{"compound": "AlMe3 adsorbed on Si(100)-(2×1), with one F on each dimer atom", "system": "coverage 0.85 per nm², intact", "method": "rev-vdW-DF2//r2SCAN+rVV10", "remark": "not checked against measurements; at best metastable, as a reacted form is lower in r2SCAN+rVV10", "adsorption energy relative to ½ Al2Me6 [eV]": -0.03}
{"compound": "one Ar atom on free-standing monolayer h-BN with a triangular nine-atom hole (six B and three N) whose 9 rim atoms each carry one H", "method": "RPBE-D3(0) on r2SCAN+rVV10 geometries", "remark": "r2SCAN+rVV10 missed its lab check on the few such cases measured", "adsorption energy at the physisorption minimum (negative for binding) [eV]": -0.132}
{"compound": "O* on Pd(111)", "system": "O areal density 1.7 nm⁻², minimum-energy site", "method": "rev-vdW-DF2", "remark": "this method missed its lab check on pure metals", "O adsorption energy E_ads referenced to gas-phase H2O minus H2 (negative values are exothermic) [eV]": 0.91}
{"compound": "AlCl3 on amorphous Al2O3 with 7.2 OH/nm²", "system": "intact molecule, surface coverage 0.90 nm^-2", "method": "r2SCAN+rVV10", "remark": "not checked against measurements; one small patch, and a learned potential made the glass; the surface is metastable, as it has a lower form; a bond of the surface opens", "adsorption energy referenced to half a gas-phase Al2Cl6 molecule [eV]": -2.05}
{"compound": "one Ar atom on free-standing monolayer 1H-MoS2 with O in place of one S of the upper face", "method": "rev-vdW-DF2 on r2SCAN+rVV10 geometries", "remark": "r2SCAN+rVV10 missed its lab check on the few such cases measured", "adsorption energy (in its physisorption well on the upper side, negative if bound) [eV]": -0.141}
{"compound": "one Ne atom on defective freestanding ML 1H-WS2 (single S vacancy in the top plane)", "method": "RPBE-D3(0) on r2SCAN+rVV10 geometries", "remark": "r2SCAN+rVV10 missed its lab check on the few such cases measured", "adsorption energy (in its physisorption well on the upper side, negative if bound) [eV]": -0.067}
{"compound": "AlMe2Cl adsorbed on GaN(10-10), with one OH on each top Ga and one H on each top N", "system": "intact molecule, surface coverage 1.01 nm^-2", "method": "HSE06-D3//r2SCAN+rVV10", "remark": "not checked against measurements", "binding energy relative to ½ (Me2AlCl)2 in the gas phase (negative = more stable than the free molecule) [eV]": -1.28}
{"compound": "atomic Cl on the Rh(100) surface", "system": "1.7 Cl atoms/nm², most stable site", "method": "BEEF-vdW on rescaled rev-vdW-DF2 geometries", "remark": "the same calculation in rev-vdW-DF2 missed its lab check on pure metals", "adsorption energy (Cl taken from gaseous HCl minus ½ H2, negative if exothermic) [eV]": -1.25}
{"compound": "AlCl3 on an unpassivated Si0.5Ge0.5(100) film surface, buckled dimers, primitive (2×2) reconstruction", "system": "intact molecule, surface coverage 0.82 nm^-2", "method": "RPBE-D3//r2SCAN+rVV10", "remark": "the same calculation in r2SCAN+rVV10 missed its lab check; one random arrangement of the alloy", "adsorption energy referenced to half a gas-phase Al2Cl6 molecule [eV]": -1.12}
{"compound": "AlMe3 adsorbed on zinc-blende ZnS(110), with one H2S for each top Zn, a third of them split into SH and H", "system": "coverage 0.82 per nm², intact", "method": "ωB97M-V//r2SCAN+rVV10", "remark": "not checked against measurements", "adsorption energy relative to ½ Al2Me6 [eV]": -0.52}
{"compound": "P* on W(110)", "system": "P areal density 1.8 nm⁻², minimum-energy site", "method": "BEEF-vdW on rescaled rev-vdW-DF2 geometries", "remark": "the same calculation in rev-vdW-DF2 missed its lab check on pure metals", "phosphorus adsorption energy ΔE_ads referenced to PH3(g) − 3/2 H2(g) (negative values are exothermic) [eV]": -2.57}
{"compound": "AlMe2Cl adsorbed on a free monolayer of MoS2, with one top S in 16 missing", "system": "coverage 0.72 per nm², intact", "method": "ωB97M-V//r2SCAN+rVV10", "remark": "not checked against measurements", "binding energy relative to ½ (Me2AlCl)2 in the gas phase (negative = more stable than the free molecule) [eV]": -0.08}
{"compound": "AlMe2Cl adsorbed on amorphous SiO2 with 4.1 Si-CH3 per nm²", "system": "intact molecule, surface coverage 0.69 nm^-2", "method": "ωB97M-V//r2SCAN+rVV10", "remark": "not checked against measurements; one small patch, and a learned potential made the glass", "binding energy relative to ½ (Me2AlCl)2 in the gas phase (negative = more stable than the free molecule) [eV]": -0.35}
{"compound": "atomic H on the Si-terminated tetragonal WSi2(112) surface", "system": "1.2 H atoms/nm², most stable site", "method": "RPBE on rescaled rev-vdW-DF2 geometries", "remark": "the same calculation in rev-vdW-DF2 missed its lab check on pure metals", "H binding energy on the surface relative to half a gas-phase H2 molecule (negative if exothermic) [eV]": -0.56}
{"compound": "AlMe3 adsorbed on GaAs(100)-(2×2), ending in As-S pairs", "system": "coverage 0.78 per nm², intact", "method": "r2SCAN+rVV10", "remark": "not checked against measurements; at best metastable, as a reacted form is lower in r2SCAN+rVV10", "adsorption energy relative to ½ Al2Me6 [eV]": -0.40}
{"compound": "AlMe2Cl adsorbed on bare θ-TaN(0001), ending in Ta", "system": "intact molecule, surface coverage 1.12 nm^-2", "method": "vdW-DF2", "remark": "the same calculation in r2SCAN+rVV10 missed its lab check; the surface is metastable, as it has a lower form; at best metastable, as a reacted form is lower in r2SCAN+rVV10", "binding energy relative to ½ (Me2AlCl)2 in the gas phase (negative = more stable than the free molecule) [eV]": -0.98}
{"compound": "one O2 molecule on free-standing nanoporous graphene (one C6 ring removed, 6 pore-edge C atoms replaced by N)", "method": "RPBE-D3(0) on r2SCAN+rVV10 geometries", "remark": "r2SCAN+rVV10 missed its lab check on the few such cases measured", "adsorption energy at the physisorption minimum (negative for binding) [eV]": -0.116}
{"compound": "AlCl3 adsorbed at the bare (100) facet of TiN", "system": "intact molecule, surface coverage 0.86 nm^-2", "method": "vdW-DF2", "remark": "the same calculation in r2SCAN+rVV10 missed its lab check", "adsorption energy referenced to half a gas-phase Al2Cl6 molecule [eV]": -1.77}
{"compound": "AlCl3 on a fluorinated rutile GeO2(110) slab with 5.6 terminal and 5.6 bridging F per square nanometre", "system": "intact molecule, surface coverage 0.93 nm^-2", "method": "RPBE-D3//r2SCAN+rVV10", "remark": "not checked against measurements; the gap nearly closes, so it's sensitive to the cell and method; depends on the slab's thickness; at best metastable, as a reacted form is lower in r2SCAN+rVV10", "adsorption energy referenced to half a gas-phase Al2Cl6 molecule [eV]": -0.13}
{"compound": "adatom of oxygen on the IrAl(110) surface terminated by a mixed aluminum–iridium layer", "system": "O areal density 2.0 nm⁻², minimum-energy site", "method": "RPBE on rescaled rev-vdW-DF2 geometries", "remark": "the same calculation in rev-vdW-DF2 missed its lab check on pure metals", "O adsorption energy E_ads referenced to gas-phase H2O minus H2 (negative values are exothermic) [eV]": -0.01}
{"compound": "H-covered InN(0001)", "system": "reaction GaCl(g) → GaCl* (adsorption of a growth species), H on three top atoms in four, 1.30 nm² cell", "method": "ωB97M-V//r2SCAN+rVV10", "remark": "not checked against measurements", "adsorption energy E(surface + adsorbate) − E(surface) − E(free adsorbate) [eV]": -1.19}
{"compound": "atomic B on the Cu(111) surface", "system": "2.0 B atoms/nm², most stable site", "method": "rev-vdW-DF2", "remark": "this method missed its lab check on pure metals", "boron adsorption energy ΔE_ads referenced to BH3(g) − 3/2 H2(g) (negative values are exothermic) [eV]": 0.97}
{"compound": "atomic P on the Ni-terminated δ-Ni2Si(100) surface", "system": "axes b < a < c, 1.9 P atoms/nm², most stable site", "method": "r2SCAN+rVV10 on rescaled rev-vdW-DF2 geometries", "remark": "the same calculation in rev-vdW-DF2 missed its lab check on pure metals; the clean slab may be magnetic", "phosphorus adsorption energy ΔE_ads referenced to PH3(g) − 3/2 H2(g) (negative values are exothermic) [eV]": -1.51}
{"compound": "atomic O on the ferromagnetic Co(0001) surface", "system": "O areal density 2.1 nm⁻², minimum-energy site", "method": "BEEF-vdW on rescaled rev-vdW-DF2 geometries", "remark": "the same calculation in rev-vdW-DF2 missed its lab check on pure metals", "O adsorption energy E_ads referenced to gas-phase H2O minus H2 (negative values are exothermic) [eV]": -0.18}
{"compound": "atomic H on the Al-terminated RuAl(100) surface", "system": "1.4 H atoms/nm², most stable site", "method": "BEEF-vdW on rescaled rev-vdW-DF2 geometries", "remark": "the same calculation in rev-vdW-DF2 missed its lab check on pure metals", "H binding energy on the surface relative to half a gas-phase H2 molecule (negative if exothermic) [eV]": -0.23}
{"compound": "trimethylaluminum (TMA) adsorbed on clean In0.5Ga0.5As(110)", "system": "intact molecule, surface coverage 0.69 nm^-2", "method": "r2SCAN+rVV10", "remark": "this method missed its lab check; the alloy is an ordered stand-in", "adsorption energy relative to ½ Al2Me6 [eV]": -0.72}
{"compound": "AlMe2Cl adsorbed on bare anatase TiO2(001)", "system": "coverage 0.78 per nm², intact", "method": "HSE06-D3//r2SCAN+rVV10", "remark": "not checked against measurements; the real surface's reconstruction is left out; at best metastable, as a reacted form is lower in r2SCAN+rVV10", "binding energy relative to ½ (Me2AlCl)2 in the gas phase (negative = more stable than the free molecule) [eV]": -2.64}
{"compound": "atomic H on the stepped Mo(321) surface", "system": "H areal density 1.8 nm⁻², minimum-energy site", "method": "r2SCAN+rVV10 on rescaled rev-vdW-DF2 geometries", "remark": "the same calculation in rev-vdW-DF2 missed its lab check on pure metals", "H binding energy on the surface relative to half a gas-phase H2 molecule (negative if exothermic) [eV]": -0.88}
{"compound": "AlMe3 adsorbed on bare WC(0001), ending in W", "system": "intact molecule, surface coverage 1.14 nm^-2", "method": "r2SCAN+rVV10", "remark": "this method missed its lab check; at best metastable, as a reacted form is lower in r2SCAN+rVV10", "adsorption energy relative to ½ Al2Me6 [eV]": -1.80}
{"compound": "Al(CH3)2Cl/AlN(10-10) (clean surface)", "system": "intact molecule, surface coverage 1.08 nm^-2", "method": "RPBE-D3//r2SCAN+rVV10", "remark": "not checked against measurements; at best metastable, as a reacted form is lower in r2SCAN+rVV10", "binding energy relative to ½ (Me2AlCl)2 in the gas phase (negative = more stable than the free molecule) [eV]": -2.52}
{"compound": "AlMe2Cl adsorbed on fluorinated bixbyite In2O3(111), with 10.1 F per nm²", "system": "intact molecule, surface coverage 0.56 nm^-2", "method": "HSE06-D3//r2SCAN+rVV10", "remark": "not checked against measurements; one of several forms of this termination; a bond of the surface opens", "binding energy relative to ½ (Me2AlCl)2 in the gas phase (negative = more stable than the free molecule) [eV]": -1.81}
{"compound": "Me2AlCl adsorbed on the Ge(100)-(2×1) surface with each dimer atom capped by one Cl", "system": "intact molecule, surface coverage 0.78 nm^-2", "method": "rev-vdW-DF2//r2SCAN+rVV10", "remark": "not checked against measurements; at best metastable, as a reacted form is lower in r2SCAN+rVV10", "binding energy relative to ½ (Me2AlCl)2 in the gas phase (negative = more stable than the free molecule) [eV]": 0.16}